Simulation summary

ordered Mg0.75Zn0.25O(010) slab in No. 8, 6.6 Å thick film by DFT-HSE06 → calculated energy gap 4.1 eV
Cu3Ta4 in No. 191 by DFT-r2SCAN → bulk elastic modulus 200 GPa
TiMoAl2 in Imm2, (010) surface, 12.6 Å film by r2SCAN+D3(BJ)-ATM → surface energy per unit area 2.2 J m⁻²
MoN2Na4O2 in No. 2, F_O (4-fold site), 1 out of 8 by PBE0 (remark: doubtful: differences from other cells or methods may come from unequal k-meshes, smearings or other settings) → max. atomic spin moment m_s 0.340 Bohr magnetons
Hf6P2Pt in No. 189 by MACE-MPA-0 (machine-learned potential) → stiffness matrix element C44 86.38 GPa, Poisson's ratio (Voigt–Reuss–Hill average) 0.320, v_L (polycrystal) 4.216 km/s, v_t (polycrystal) 2.169 km/s, θ_D^el 273.0 K
Cs2LiSb(010) slab in No. 63, 8.7 Å thick film by DFT-HSE06 → calculated energy gap 0.7 eV
CaSr2(110) slab in No. 139, 8.7 Å thick film by DFT-HSE06 → calculated energy gap 0.0 eV
GaOSc3 in No. 221 by DFT-PBEsol → DOS near E_F (about ±0.4 eV) 0.618 states/eV per atom
BaInAlTe4 in P4/nbm by PET-MAD-S 1.6+D3(BJ) (machine-learned potential) → stiffness matrix element C44 13.35 GPa, Poisson's ratio (Voigt–Reuss–Hill average) 0.261, v_L (polycrystal) 2.864 km/s, v_t (polycrystal) 1.628 km/s, θ_D^el 161.9 K
beta-CoGa by DFT-r2SCAN → DOS near E_F (about ±0.4 eV) 0.579 states/eV per atom
Co3Fe5NiPt(110) slab in No. 99, 7.7 Å thick film by HSEsol (remark: doubtful: it includes the strain energy of another functional's geometry) → surface energy per unit area 2.5 J m⁻²
CrIn2Se4 in No. 74 by DFT-HSE06 → calculated energy gap 0.0 eV